Computed values

Within r2SCAN-D4//ωB97X-D3(BJ), gas-phase ligand exchange between Nb(CH3O)5 and Si2H6 to form NbH(CH3O)4 and CH3OSiH2SiH3 (remark: not checked against measurements; the saddle lies below the separated products) is found to have an activation enthalpy at 298 K (from separated reactants, singlet path) of 24.9 kJ/mol.

Within r2SCAN+rVV10, Y-substituted wurtzite GaN (33.3% cation-site substitution) ((0001) layer under equibiaxial strain of +3%, one Ga32Y16N48 special quasi-random cell, domain-wall-free polarity inversion through the h-BN-like layered structure) is found to have a spontaneous polarization (half the charge switched along c) of 90.4 μC/cm², a mean travel of the anions relative to the cations of 0.976 Å and an effective charge of an anion over its travel of -3.15 e.

polar orthorhombic (Pca21) HfO2 with Sr on 3.12% of the cation sites and compensating vacancies on 1.56% of the O sites ((111) thin film, in-plane biaxial strain 0%, one Hf31SrO63 quasirandom supercell, homogeneous ferroelectric switching with the path passing through the tetragonal polymorph) was studied in r2SCAN+rVV10 (remark: the tetragonal structure is distorted), where its volume per cation site (at the transition state) equals 33.27 Å³ and its calculated band gap (at the transition state) equals 4.72 eV.

Within HISS, an O vacancy near the interface of amorphous SiO2 on amorphous InGaZnO4 (0.1 Å into the amorphous SiO2 from interface 2, total charge +2, reaction: H in the O vacancy + H on a nearby anion → the vacancy + H2) (remark: one path at one site in one model; the end was held apart, and is no minimum; not checked against measurements) is found to have a reaction energy (final less initial state) of 2.10 eV.

Re on Si's site in alpha-quartz SiO2 (P3221) (net spin 4 μB at charge -1 and 3 μB at charge -2, in a metastable form at charge -2) was studied in DD-r2SCAN (remark: the spin is unsure; such values missed their lab check), where its vertical emission energy if radiative (electron capture at charge -1) equals 0.25 eV, its vertical photoionization energy (electron release from charge -2) equals 3.83 eV, its vertical emission energy if radiative (hole capture at charge -2) equals 6.75 eV and its vertical photoionization energy (hole release from charge -1) equals 10.33 eV.

The removal of one surface atom as MoCl5(g) on initially bare Mo(110), after adsorbing 10.7 Cl per nm² (0.84 nm² cell) was studied in rev-vdW-DF2//r2SCAN+rVV10 (remark: not checked against measurements; an upper bound), where its removal energy (at the easiest site found, with any ligands taken from the surface) equals 7.11 eV.

The reaction tBuCOOH → C5H9O2* + H* (by C-H scission; tBuCOOH = pivalic acid) on clean Cu(111) surface (supercell area of 0.88 nm²) was studied in optB88-vdW//r2SCAN+rVV10 (remark: not checked against measurements), where its reaction energy (from the separated reactants to the adsorbed products, with the surface annealed) equals 0.41 eV.

Within r2SCAN + a Boltzmann size-effect model, CsCl-type NiAl ((001) single crystal, transport along [100], fully diffuse surface scattering (p = 0)) (remark: not checked against measurements; its bulk resistivity comes from a calculation that missed its lab check) is found to have a thin-film resistivity at 295 K (5 nm thick) of 13.5 μΩ cm, a thin-film resistivity at 295 K (10 nm thick) of 10.0 μΩ cm and a thin-film resistivity at 295 K (20 nm thick) of 7.85 μΩ cm.